DFT results

SiMe3(NMe2) adsorbed on Ge(111), with one Cl on each top Ge atom (coverage 0.80 per nm², intact) was studied in r²SCAN+rVV10, where its shortest nonbonded distance from adsorbate N to surface Cl equals 2.90 Å, its largest change in Si-C bond length on adsorption equals -0.012 Å and its largest change in Si-N bond length on adsorption equals 0.011 Å.

Within r²SCAN+rVV10, trisilylamine adsorbed on Si(111), with one Cl on each top Si atom (coverage 0.87 per nm², intact) is found to have a shortest nonbonded distance from adsorbate N to surface Cl of 3.32 Å.